* Pb2HfTiO6 in P4/mmm, at 20 GPa: DFT-PBEsol (V − V_0)/V_0 -8.557 %
* MoReS4 in P-3m1, at 2 GPa: PBE+D3(BJ) (V − V_0)/V_0 -3.237 %
* Mo2SSe2Te in P3m1, at 6 GPa: PBE+D3(BJ) (V − V_0)/V_0 -8.127 %
* Cd2HgBr3I3 in I-4m2, at 0.5 GPa: PBE+D3(BJ) (V − V_0)/V_0 -2.693 %
* Zr2TiO6 in P-3m1, at 3 GPa: DFT-PBE (V − V_0)/V_0 -1.238 %
* Pb3ZrHf2O9 in P4/mmm, at 10 GPa: DFT (LDA) (V − V_0)/V_0 -4.646 %
* Co3NiSi4 in R3, at 1.5 GPa: DFT-PBEsol (V − V_0)/V_0 -0.629 %
* Cs2NaLaCl6 in P4/mmm, at 8 GPa: DFT-r2SCAN (V − V_0)/V_0 -19.58 %
* ordered Hf0.5Zr0.5Se2 in I-4m2, at 4.5 GPa: DFT-PBEsol (V − V_0)/V_0 -9.075 %
* Ti8C5 in R-3m, at 12 GPa: DFT-PBE (V − V_0)/V_0 -6.067 %
* ZrTa3Nb4N8 in P3m1, at 9 GPa: DFT-r2SCAN (V − V_0)/V_0 -2.543 %
* NaYAsBr in R3m, at 6 GPa: DFT (LDA) (V − V_0)/V_0 -12.28 %